C12H11N3O2 (space group No. 2) by r²SCAN+rVV10 => electrons per atom (filled shells, N 2p) 3.4, band centre from the valence band top (filled shells, N 2p) -4.80 eV
Sr2MnS3 (space group No. 62) by DFT-r2SCAN => electrons per atom (filled shells, Mn 3d) 5.4, band centre from the valence band top (filled shells, Mn 3d) -2.35 eV, electrons per atom (filled shells, S 3p) 5.3, band centre from the valence band top (filled shells, S 3p) -2.21 eV
Tl2CeUO6 (space group No. 225) by DFT-r2SCAN => electrons per atom (filled shells, Ce 4f) 0.9, band centre from the valence band top (filled shells, Ce 4f) -1.70 eV, electrons per atom (filled shells, U 6d) 1.8, band centre from the valence band top (filled shells, U 6d) -3.78 eV, electrons per atom (filled shells, U 5f) 2.5, band centre from the valence band top (filled shells, U 5f) -2.17 eV
Sr2MnTaO6 (space group No. 139) by r²SCAN+U => electrons per atom (filled shells, Mn 3d) 4.9, band centre from the valence band top (filled shells, Mn 3d) -4.26 eV, electrons per atom (filled shells, Ta 5d) 2.4, band centre from the valence band top (filled shells, Ta 5d) -5.18 eV, electrons per atom (filled shells, O 2p) 5.1, band centre from the valence band top (filled shells, O 2p) -3.68 eV
CsNaGe2Cl6 (space group No. 15) by r²SCAN+rVV10 => electrons per atom (filled shells, Cs 5p) 6.0, band centre from the valence band top (filled shells, Cs 5p) -6.93 eV, electrons per atom (filled shells, Ge 4s) 1.8, band centre from the valence band top (filled shells, Ge 4s) -5.40 eV, electrons per atom (filled shells, Ge 4p) 1.8, electrons per atom (filled shells, Cl 3p) 5.5
Cr4SnGeN2 (space group No. 187) by DFT-r2SCAN => electrons per atom (filled shells, Ge 4s) 1.4, band centre from the Fermi level (filled shells, Ge 4s) -9.14 eV, electrons per atom (filled shells, Ge 4p) 2.9, band centre from the Fermi level (filled shells, Ge 4p) -3.63 eV, electrons per atom (filled shells, N 2p) 4.2, band centre from the Fermi level (filled shells, N 2p) -6.14 eV
BaCu3Rh4O12 (space group No. 204) by r²SCAN+U => electrons per atom (filled shells, O 2p) 4.9, band centre from the Fermi level (filled shells, O 2p) -3.89 eV
CrAg3Au12 (space group No. 123) by DFT-r2SCAN => electrons per atom (filled shells, Cr 3d) 5.0, band centre from the Fermi level (filled shells, Cr 3d) -1.46 eV, electrons per atom (filled shells, Ag 4d) 9.9, band centre from the Fermi level (filled shells, Ag 4d) -4.58 eV, electrons per atom (filled shells, Au 5d) 9.8, band centre from the Fermi level (filled shells, Au 5d) -4.40 eV
NaBa2ReN4 (space group No. 11) by DFT-r2SCAN => electrons per atom (filled shells, Ba 5p) 6.0, band centre from the valence band top (filled shells, Ba 5p) -11.60 eV, electrons per atom (filled shells, Re 5d) 4.5, band centre from the valence band top (filled shells, Re 5d) -3.69 eV, electrons per atom (filled shells, N 2p) 4.3, band centre from the valence band top (filled shells, N 2p) -1.75 eV
Sc3AuGa5 (space group No. 189) by DFT-r2SCAN => electrons per atom (filled shells, Ga 4p) 2.5, band centre from the Fermi level (filled shells, Ga 4p) -3.70 eV
Ti6PdN (space group P-1) by DFT-r2SCAN => electrons per atom (filled shells, Ti 3d) 2.8, band centre from the Fermi level (filled shells, Ti 3d) -1.48 eV, electrons per atom (filled shells, Pd 4d) 9.1, band centre from the Fermi level (filled shells, Pd 4d) -4.09 eV, electrons per atom (filled shells, N 2p) 4.1, band centre from the Fermi level (filled shells, N 2p) -5.42 eV
Am(IO3)3 (space group No. 14) by DFT-r2SCAN => electrons per atom (filled shells, Am 6d) 1.1, band centre from the valence band top (filled shells, Am 6d) -4.87 eV, electrons per atom (filled shells, Am 5f) 6.1, band centre from the valence band top (filled shells, Am 5f) -0.49 eV, electrons per atom (filled shells, I 5p) 2.1, band centre from the valence band top (filled shells, I 5p) -6.53 eV
alpha-In(IO3)3 by DFT-r2SCAN => electrons per atom (filled shells, In 5s) 0.5, band centre from the valence band top (filled shells, In 5s) -5.35 eV, electrons per atom (filled shells, In 5p) 0.7, band centre from the valence band top (filled shells, In 5p) -3.85 eV, electrons per atom (filled shells, I 5p) 2.2, band centre from the valence band top (filled shells, I 5p) -4.65 eV
Pd13Se2 (space group No. 2) by DFT-r2SCAN => electrons per atom (filled shells, Pd 4d) 9.3, band centre from the Fermi level (filled shells, Pd 4d) -2.47 eV, electrons per atom (filled shells, Se 4p) 4.0, band centre from the Fermi level (filled shells, Se 4p) -5.63 eV
La(OH)Se (space group No. 11) by DFT-r2SCAN => electrons per atom (filled shells, H 1s) 0.3, band centre from the valence band top (filled shells, H 1s) -6.71 eV, electrons per atom (filled shells, Se 4p) 4.7, band centre from the valence band top (filled shells, Se 4p) -1.00 eV
C8H22N8NiO10 (space group No. 2) by r²SCAN+rVV10 => electrons per atom (filled shells, N 2p) 4.0, band centre from the valence band top (filled shells, N 2p) -5.67 eV, electrons per atom (filled shells, H 1s) 0.5, band centre from the valence band top (filled shells, H 1s) -7.49 eV
La2Co3CuGe4 (space group No. 115) by DFT-r2SCAN => electrons per atom (filled shells, Cu 3d) 9.7, band centre from the Fermi level (filled shells, Cu 3d) -3.32 eV, electrons per atom (filled shells, Ge 4s) 1.4, band centre from the Fermi level (filled shells, Ge 4s) -8.75 eV, electrons per atom (filled shells, Ge 4p) 3.0, band centre from the Fermi level (filled shells, Ge 4p) -3.03 eV
Ra2ZrSnO6 (space group Fm-3m) by DFT-r2SCAN => electrons per atom (filled shells, Zr 4d) 1.9, band centre from the valence band top (filled shells, Zr 4d) -2.57 eV, electrons per atom (filled shells, Sn 5s) 0.6, band centre from the valence band top (filled shells, Sn 5s) -6.09 eV, electrons per atom (filled shells, Sn 5p) 0.9, band centre from the valence band top (filled shells, Sn 5p) -3.52 eV
Ag2Ni2RhO6 (space group No. 12) by r²SCAN+U => electrons per atom (filled shells, O 2p) 4.9, band centre from the Fermi level (filled shells, O 2p) -4.06 eV
Sr2Rh3As4 (space group No. 99) by DFT-r2SCAN => electrons per atom (filled shells, Rh 4d) 8.4, band centre from the Fermi level (filled shells, Rh 4d) -3.02 eV, electrons per atom (filled shells, As 4s) 1.7, band centre from the Fermi level (filled shells, As 4s) -11.50 eV, electrons per atom (filled shells, As 4p) 3.7, band centre from the Fermi level (filled shells, As 4p) -3.72 eV
NaCr(CO3)2 (space group No. 148) by r²SCAN+U => electrons per atom (filled shells, Cr 3d) 4.1, band centre from the valence band top (filled shells, Cr 3d) -2.01 eV, electrons per atom (filled shells, C 2p) 1.4, band centre from the valence band top (filled shells, C 2p) -6.50 eV, electrons per atom (filled shells, O 2p) 4.8, band centre from the valence band top (filled shells, O 2p) -3.67 eV
La6SbS4 (space group No. 63) by r²SCAN+rVV10 => electrons per atom (filled shells, Sb 5p) 3.7, band centre from the Fermi level (filled shells, Sb 5p) -2.63 eV, electrons per atom (filled shells, S 3p) 4.4, band centre from the Fermi level (filled shells, S 3p) -4.62 eV
Ti2GaC (space group No. 160) by DFT-r2SCAN => electrons per atom (filled shells, Ti 3d) 2.8, band centre from the Fermi level (filled shells, Ti 3d) -2.27 eV, electrons per atom (filled shells, Ga 4s) 1.2, band centre from the Fermi level (filled shells, Ga 4s) -5.84 eV, electrons per atom (filled shells, Ga 4p) 2.3, band centre from the Fermi level (filled shells, Ga 4p) -2.53 eV
ZrTi5Al3 (space group No. 193) by DFT-r2SCAN => electrons per atom (filled shells, Zr 4d) 3.3, band centre from the Fermi level (filled shells, Zr 4d) -1.60 eV, electrons per atom (filled shells, Ti 3d) 2.9, band centre from the Fermi level (filled shells, Ti 3d) -1.28 eV, electrons per atom (filled shells, Al 3p) 2.6, band centre from the Fermi level (filled shells, Al 3p) -2.21 eV